Calculated properties

| Crystal | Case | Method | Remark | Ir 4f7/2 binding energy (referenced to the Fermi level, calibrated to one measured line) [eV] | XPS chemical shift of Ir 4f7/2 from the substrate component [eV] | Initial-state contribution to the Ir 4f7/2 core-level shift relative to the substrate peak [eV] | Final-state (screening) contribution to the Ir 4f7/2 binding energy shift from the substrate line [eV] |
|---|---|---|---|---|---|---|---|
| Ir(111) surface with a 1/4 ML (2×2) oxygen overlayer in fcc hollow sites | surface Ir atom (bonded to O and 9 Ir, and to Co of the adsorbate; 1.1 Å below the adsorbate-free surface's top heavy atom) beside intact adsorbed Co(CO)3(NO), θ = 0.98 nm⁻² | r2SCAN ΔSCF on r2SCAN+rVV10 geometries | its lab check passed, but had no case like this; partly dissociated, with a bond stretched by over 18%; at best metastable, as a reacted form is lower | 60.76 | -0.05 | -0.15 | 0.10 |